| Compound | System | Functional | Remark | Result |
|---|---|---|---|---|
| gas-phase reaction Cu(dmap)2 + H2 → CuH(dmap) + Hdmap | dmap: 1-dimethylamino-2-propoxo | transition-state theory on PBE0-D3(BJ) | not checked against measurements; the saddle lies below the separated products; oxidative addition wasn't searched | log10 of the pseudo-first-order rate constant in s⁻¹ at 100 Pa of co-reactant and 200 °C -6.8; log10 of the pseudo-first-order rate constant in s⁻¹ at 100 Pa of co-reactant and 300 °C -5.0; log10 of the pseudo-first-order rate constant in s⁻¹ at 100 Pa of co-reactant and 400 °C -3.7 |
| gas-phase reaction PH3 + HF → PH2F + H2 | - | transition-state theory on CCSD(T)//PBE0-D3(BJ) | not checked against measurements; the barrier from the reactants' complex may be much higher | log10 of the pseudo-first-order rate constant in s⁻¹ at 100 Pa of co-reactant and 200 °C -26.2; log10 of the pseudo-first-order rate constant in s⁻¹ at 100 Pa of co-reactant and 300 °C -20.8; log10 of the pseudo-first-order rate constant in s⁻¹ at 100 Pa of co-reactant and 400 °C -17.1 |
| the gas-phase reaction TiCp2Me2 + HF → TiCpMe2F + CpH | - | transition-state theory on CCSD(T)//PBE0-D3(BJ) | not checked against measurements; the barrier from the reactants' complex may be much higher | log10 of the pseudo-first-order rate constant in s⁻¹ at 100 Pa of co-reactant and 200 °C -6.6; log10 of the pseudo-first-order rate constant in s⁻¹ at 100 Pa of co-reactant and 300 °C -4.9; log10 of the pseudo-first-order rate constant in s⁻¹ at 100 Pa of co-reactant and 400 °C -3.6 |
| gas-phase reaction Si(nPr)Cl3 + HF → SiFCl3 + C3H8 | - | transition-state theory on PBE0-D3(BJ) | not checked against measurements; the barrier from the reactants' complex may be much higher | log10 of the pseudo-first-order rate constant in s⁻¹ at 100 Pa of co-reactant and 200 °C -15.6; log10 of the pseudo-first-order rate constant in s⁻¹ at 100 Pa of co-reactant and 300 °C -12.5; log10 of the pseudo-first-order rate constant in s⁻¹ at 100 Pa of co-reactant and 400 °C -10.3 |
| the gas-phase reaction Zn(OtBu)2 + NH3 → Zn(NH2)(OtBu) + tBuOH | - | transition-state theory on PBE0-D3(BJ) | not checked against measurements; the saddle lies below the separated products; the reactants first form a complex; the barrier from the reactants' complex may be much higher | log10 of the pseudo-first-order rate constant in s⁻¹ at 100 Pa of co-reactant and 200 °C 2.9; log10 of the pseudo-first-order rate constant in s⁻¹ at 100 Pa of co-reactant and 300 °C 2.8; log10 of the pseudo-first-order rate constant in s⁻¹ at 100 Pa of co-reactant and 400 °C 2.7 |
| gas-phase reaction CuCp + H2O → Cu(OH) + CpH | - | transition-state theory on r2SCAN-D4//PBE0-D3(BJ) | not checked against measurements; the saddle lies below the separated products; the barrier from the reactants' complex may be much higher | log10 of the pseudo-first-order rate constant in s⁻¹ at 100 Pa of co-reactant and 200 °C 1.6; log10 of the pseudo-first-order rate constant in s⁻¹ at 100 Pa of co-reactant and 300 °C 2.7; log10 of the pseudo-first-order rate constant in s⁻¹ at 100 Pa of co-reactant and 400 °C 3.4 |
| gas-phase reaction MoCpMe(CO)3 + NH3 → MoCp(NH2)(CO)3 + CH4 | - | transition-state theory on ωB97M-V//PBE0-D3(BJ) | not checked against measurements; the barrier from the reactants' complex may be much higher | log10 of the pseudo-first-order rate constant in s⁻¹ at 100 Pa of co-reactant and 200 °C -23.0; log10 of the pseudo-first-order rate constant in s⁻¹ at 100 Pa of co-reactant and 300 °C -18.4; log10 of the pseudo-first-order rate constant in s⁻¹ at 100 Pa of co-reactant and 400 °C -15.2 |
| gas-phase reaction Mo(NMe2)6 + NH3 → Mo(NH2)(NMe2)5 + HNMe2 | - | transition-state theory on ωB97M(2)//PBE0-D3(BJ) | not checked against measurements; the barrier from the reactants' complex may be much higher | log10 of the pseudo-first-order rate constant in s⁻¹ at 100 Pa of co-reactant and 200 °C -27.9; log10 of the pseudo-first-order rate constant in s⁻¹ at 100 Pa of co-reactant and 300 °C -22.7; log10 of the pseudo-first-order rate constant in s⁻¹ at 100 Pa of co-reactant and 400 °C -19.0 |
| gas-phase reaction Rh(allyl)(C2H4)2 + H2 → RhH(C2H4)2 + propene | - | transition-state theory on ωB97M-V//PBE0-D3(BJ) | not checked against measurements; the saddle lies below the separated products; oxidative addition wasn't searched | log10 of the pseudo-first-order rate constant in s⁻¹ at 100 Pa of co-reactant and 200 °C -2.0; log10 of the pseudo-first-order rate constant in s⁻¹ at 100 Pa of co-reactant and 300 °C -1.1; log10 of the pseudo-first-order rate constant in s⁻¹ at 100 Pa of co-reactant and 400 °C -0.4 |
| the gas-phase reaction W(OiPr)6 + H2O → W(OH)(OiPr)5 + iPrOH | - | transition-state theory on ωB97M(2)//PBE0-D3(BJ) | not checked against measurements; the barrier from the reactants' complex may be much higher | log10 of the pseudo-first-order rate constant in s⁻¹ at 100 Pa of co-reactant and 200 °C -8.3; log10 of the pseudo-first-order rate constant in s⁻¹ at 100 Pa of co-reactant and 300 °C -6.5; log10 of the pseudo-first-order rate constant in s⁻¹ at 100 Pa of co-reactant and 400 °C -5.2 |
| gas-phase reaction LaMe3 + NH3 → LaMe2(NH2) + CH4 | - | transition-state theory on PBE0-D3(BJ) | not checked against measurements; the reactants first form a complex; the barrier from the reactants' complex may be much higher | log10 of the pseudo-first-order rate constant in s⁻¹ at 100 Pa of co-reactant and 300 °C 6.8; log10 of the pseudo-first-order rate constant in s⁻¹ at 100 Pa of co-reactant and 400 °C 6.2 |
| the gas-phase reaction HfCp2Me2 + H2O → HfCpMe2(OH) + CpH | - | transition-state theory on r2SCAN-D4//PBE0-D3(BJ) | not checked against measurements; the barrier from the reactants' complex may be much higher | log10 of the pseudo-first-order rate constant in s⁻¹ at 100 Pa of co-reactant and 200 °C -5.0; log10 of the pseudo-first-order rate constant in s⁻¹ at 100 Pa of co-reactant and 300 °C -3.6; log10 of the pseudo-first-order rate constant in s⁻¹ at 100 Pa of co-reactant and 400 °C -2.6 |